{"formula": "cubic CaF2", "case": "zirconium atom occupying a calcium lattice site (ZrCa)", "xc": "DD-RSH-CAM", "remark": "less sure for a partly filled d or f shell; the host's gap may be too wide", "(2+/+) level relative to the valence band maximum [eV]": 8.89, "(2+/+) level's depth below the conduction band minimum [eV]": 4.45, "(+/0) level relative to the valence band maximum [eV]": 10.43, "(+/0) level's depth below the conduction band minimum [eV]": 2.92}
{"formula": "the MnP-type NiSi(010) / C11b MoSi2(110) junction", "case": "listed from the bottom up, matched at 5:8 surface cells, strained by up to 2.4%, each crystal's close-packed rows turned from the last one's by 2°", "xc": "r2SCAN meta-GGA", "remark": "an idealized interface; a lower structure may exist", "net Bader charge per unit area of the lower NiSi [e/nm²]": -1.7, "areal net Bader charge of the upper MoSi2 [e/nm²]": 1.7}
{"formula": "α-quartz SiO2", "sg": "P3221", "case": "C on O's site next to P on Si's site, charge +1, spin 1, about C1 symmetry, nucleus: O with 1 P at 1.53 Å and 1 Si at 1.68 Å, 2.65 Å from the atom with the most spin", "xc": "r2SCAN on HSE06 geometries", "remark": "in a test radical the isotropic part was over 25% off the all-electron value", "isotropic hyperfine interaction with the oxygen-17 nucleus [MHz]": -2.50, "¹⁷O axial hyperfine parameter b with A∥ = a + 2b [MHz]": -2.89}
{"formula": "gaseous RhCp(NMe3)⁺", "case": "doublet, cation of: (cyclopentadienyl)(trimethylamine)rhodium", "xc": "ωB97X-D3(BJ)", "zero-point energy EZP [eV]": 5.682}
{"formula": "amorphous In3GaZn2O8 capped with amorphous Al2O3", "case": "Ga atom (bonded to 4 O at 1.81 to 1.90 Å; 0.4 Å into the amorphous In3GaZn2O8 from the interface) in a stack", "xc": "HSE06 hybrid DFT", "remark": "one small model of the interface", "ground-state intrinsic atomic orbital (IAO) charge on the gallium atom [e]": 1.11}
{"formula": "TiN(100) surface without adsorbates", "case": "reaction MoCl5 → MoCl4* + Cl* (dissociative adsorption), 1.16 nm² simulation cell", "xc": "RPBE//r2SCAN+rVV10", "remark": "not checked against measurements", "product energy referenced to the separated reactants [eV]": -3.97}
{"formula": "4-layer stack of BN in Ab Ca Ab Ba stacking", "case": "registry given bottom first, anions in caps", "xc": "rev-vdW-DF2 with spin-orbit coupling", "remark": "not checked against measurements", "contribution of layer 1 from the bottom to the conduction band minimum [%]": 5, "contribution of layer 2 from the bottom to the conduction band minimum [%]": 20, "contribution of layer 3 from the bottom to the conduction band minimum [%]": 46, "contribution of layer 4 from the bottom to the conduction band minimum [%]": 29}
{"formula": "gaseous SeMe(iBu)", "xc": "PBE0-D3(BJ)", "shortest centre–ligand Se–C bond length [Å]": 1.941, "maximum centre–ligand Se–C bond distance [Å]": 1.950, "intrinsic atomic orbital partial charge on the central selenium [e]": 0.13, "QTAIM atomic charge q(Se) at the central atom [e]": 0.17}
{"formula": "reaction Ru(CH2CHCHCH2)(PhEt)* → Ru(CH2CHCHCH2)* + PhEt* on Ru(0001) precovered with 1.3 PhEt per nm²", "case": "1.59 nm² cell, PhEt: ethylbenzene", "xc": "RPBE//rev-vdW-DF2", "remark": "an earlier saddle may be higher", "transition-state energy relative to the gas-phase reactant [eV]": 0.77}
{"formula": "Ti2AlN", "sg": "P63/mmc, #194", "xc": "r2SCAN meta-GGA", "bulk modulus B0 [GPa]": 167, "observed": "bulk modulus = 169 GPa (MAX phase)"}
{"formula": "gas-phase reaction GeMe2F2 → GeMe2F + F", "xc": "a collision-limit estimate on ωB97M-V//PBE0-D3(BJ)", "remark": "not checked against measurements", "log₁₀ of the upper-bound high-pressure-limit rate coefficient in s⁻¹ at 200 °C": -43.5, "log₁₀ of the upper-bound high-pressure-limit rate coefficient in s⁻¹ at 300 °C": -32.8, "log₁₀ of the upper-bound high-pressure-limit rate coefficient in s⁻¹ at 400 °C": -25.3}
{"formula": "CoSi", "sg": "P213, #198", "case": "carbon atoms inserted at random interstitial positions, N_defects/N_sites = 3.1/100", "xc": "r2SCAN on PBEsol geometries", "remark": "the interstitials may not be on their most stable site", "electronic density of states at the Fermi energy, N(EF) [states/(eV atom)]": 0.26}